Computed values

perovskite compound CaHfO3, (111) film at -2% biaxial strain, space group P21/c, pseudocubic axes a ≤ b ≤ c, single domain at 0 K and fixed strain
functional: PBEsol
remark: not checked against measurements
avg. static dielectric constant κ: 27.7
static relative permittivity along the film normal: 31.4
total (electronic + ionic) dielectric constant along a: 34.5
static permittivity εb: 24.3
total (ionic + electronic) dielectric constant in the c direction: 24.3

rutile TiO2, (101) film clamped to the lattice of RhO2, space group P21/c, the ideal rutile cell's axes, single domain at 0 K and fixed strain
functional: r²SCAN+rVV10 with PBEsol's Born charges and ε∞
remark: this method missed its lab check; functionals disagree over twofold along one direction; undoped rutile TiO2 comes out much too soft
avg. static dielectric constant κ: 224
static relative permittivity along the film normal: 318
total (electronic + ionic) dielectric constant along a: 230
static permittivity εb: 156
total (ionic + electronic) dielectric constant in the c direction: 286

tetragonal (P42/nmc) Hf0.5Zr0.5O2 with Si on 6.25% of the cation sites, clamped to the polar phase's (001) plane at -1% biaxial strain, in its own lowest orientation, one quasi-random Hf15Zr15Si2O64 cell
functional: PBEsol
remark: the same calculation in r2SCAN+rVV10 missed its lab check; the tetragonal cell is distorted, and is tetragonal only on average
average clamped static dielectric constant: 31.1
ε⊥ at constant strain (4-fold axis in-plane): 35.3
smallest principal static relative permittivity, strain-clamped: 19.9
middle eigenvalue of the static dielectric tensor at fixed strain: 34.5
largest principal static dielectric constant at fixed strain: 38.9

polar orthorhombic (Pca21) Hf0.5Zr0.5O2 with Sc on 6.25% of the cation sites and F on 3.12% of the anion sites, stress-free, one quasi-random Hf15Zr15Sc2O62F2 cell
functional: LDA
average clamped static dielectric constant: 22.1
static k value along the long a-axis at fixed strain: 19.7
clamped static relative permittivity along b: 23.8
static dielectric constant along the polar c axis at fixed strain: 22.9

perovskite CaTiO3 with 1 Al for Ti and 1 Ta for Ti in 8 formula units, lowest arrangement found, stress-free, space group P-1, pseudocubic axes a ≤ b ≤ c, single domain at 0 K and fixed strain
functional: r²SCAN+rVV10 with PBEsol's Born charges and ε∞
remark: this method missed its lab check; functionals disagree over twofold along one direction; r2SCAN+rVV10 overestimates undoped CaTiO3's permittivity
avg. static dielectric constant κ: 166
total (electronic + ionic) dielectric constant along a: 141
static permittivity εb: 174
total (ionic + electronic) dielectric constant in the c direction: 184

Sc/V co-substituted ZrO2 (monoclinic, P21/c) with cation fractions of 3.12% and 3.12%, respectively, stress-free, one quasi-random Zr30ScVO64 cell
functional: HSE06
average clamped static dielectric constant: 20.4
smallest principal static relative permittivity, strain-clamped: 16.6
middle eigenvalue of the static dielectric tensor at fixed strain: 21.0
largest principal static dielectric constant at fixed strain: 23.7

tetragonal HfO2:Al,P (P42/nmc, 6.25% Al and 6.25% P relative to all cations), stress-free, one quasi-random Hf28Al2P2O64 cell
functional: PBEsol
remark: the same calculation in r2SCAN+rVV10 missed its lab check; the tetragonal cell is distorted, and is tetragonal only on average
average clamped static dielectric constant: 28.8
smallest principal static relative permittivity, strain-clamped: 20.1
middle eigenvalue of the static dielectric tensor at fixed strain: 30.2
largest principal static dielectric constant at fixed strain: 36.1

t-phase (P42/nmc) Hf0.5Zr0.5O2 with Y and Ti dopants on 12.5% and 6.25% of the cation sites and compensating vacancies on 3.12% of the O sublattice, stress-free, one quasi-random Hf13Zr13Y4Ti2O62 cell
functional: r2SCAN
remark: the same calculation in r2SCAN+rVV10 missed its lab check; the tetragonal cell is distorted, and is tetragonal only on average
average clamped static dielectric constant: 32.7
smallest principal static relative permittivity, strain-clamped: 21.4
middle eigenvalue of the static dielectric tensor at fixed strain: 35.7
largest principal static dielectric constant at fixed strain: 41.0

Mn-substituted polar orthorhombic HfO2 with Mn on 6.25% of cation sites and 3.12% of the O sites vacant to compensate it, stress-free, one quasi-random Hf30Mn2O62 cell
functional: HSE06
average clamped static dielectric constant: 20.5
static k value along the long a-axis at fixed strain: 18.2
clamped static relative permittivity along b: 21.3
static dielectric constant along the polar c axis at fixed strain: 22.0

Sc/Ta co-substituted ZrO2 (monoclinic, P21/c) with cation fractions of 6.25% and 6.25%, respectively, stress-free, one quasi-random Zr28Sc2Ta2O64 cell
functional: LDA
average clamped static dielectric constant: 19.8
smallest principal static relative permittivity, strain-clamped: 16.0
middle eigenvalue of the static dielectric tensor at fixed strain: 20.7
largest principal static dielectric constant at fixed strain: 22.6

tetragonal (P42/nmc) HfO2 with Y on 3.12% of the cation sites, Sc on 3.12% of the cation sites and compensating vacancies on 1.56% of the O sites, stress-free, one quasi-random Hf30YScO63 cell
functional: r2SCAN
remark: the same calculation in r2SCAN+rVV10 missed its lab check; the tetragonal cell is distorted, and is tetragonal only on average
average clamped static dielectric constant: 37.1
smallest principal static relative permittivity, strain-clamped: 19.3
middle eigenvalue of the static dielectric tensor at fixed strain: 36.9
largest principal static dielectric constant at fixed strain: 55.2

polar orthorhombic (Pca21) ZrO2 with Lu on 6.25% of the cation sites and Ta on 6.25% of the cation sites, stress-free, one quasi-random Zr28Lu2Ta2O64 cell
functional: LDA
average clamped static dielectric constant: 24.5
static k value along the long a-axis at fixed strain: 21.4
clamped static relative permittivity along b: 27.0
static dielectric constant along the polar c axis at fixed strain: 25.3

polar orthorhombic Hf0.5Zr0.5O2 (space group Pca2₁), (101) film at -1% biaxial strain, one quasi-random Hf16Zr16O64 cell
functional: LDA
remark: not checked against measurements
average clamped static dielectric constant: 22.1
static dielectric constant normal to the film at fixed strain: 21.8
⟨ε∞⟩: 5.34
static k value along the long a-axis at fixed strain: 19.8
clamped static relative permittivity along b: 23.8
static dielectric constant along the polar c axis at fixed strain: 22.7

La-doped rutile TiO2 with 2 La replacing Ti and 1 O vacancy per 8 formula units, lowest arrangement found, (001) film at 0% biaxial strain, space group P1, the ideal rutile cell's axes a ≤ b, single domain at 0 K and fixed strain
functional: r²SCAN+rVV10 with PBEsol's Born charges and ε∞
remark: this method missed its lab check; the rutile cell is partly reconstructed; undoped rutile TiO2 comes out much too soft
avg. static dielectric constant κ: 23.8
static relative permittivity along the film normal: 25.0
total (electronic + ionic) dielectric constant along a: 22.7
static permittivity εb: 23.4
total (ionic + electronic) dielectric constant in the c direction: 25.2

orthorhombic Pca2_1 HfO2 with Y and Gd on 6.25% and 6.25% of the cation sites and compensating V_O on 3.12% of the O sites, stress-free, one quasi-random Hf28Y2Gd2O62 cell
functional: HSE06
average clamped static dielectric constant: 21.5
static k value along the long a-axis at fixed strain: 18.8
clamped static relative permittivity along b: 22.0
static dielectric constant along the polar c axis at fixed strain: 23.7

tetragonal HfO2:Sc,Nb (P42/nmc, 6.25% Sc and 6.25% Nb relative to all cations), stress-free, one quasi-random Hf28Sc2Nb2O64 cell
functional: LDA
remark: the same calculation in r2SCAN+rVV10 missed its lab check; the tetragonal cell is distorted, and is tetragonal only on average; the cell is held, and may deform if free; linear only in small fields; functionals disagree widely
average clamped static dielectric constant: 48.9
smallest principal static relative permittivity, strain-clamped: 19.3
middle eigenvalue of the static dielectric tensor at fixed strain: 54.8
largest principal static dielectric constant at fixed strain: 72.7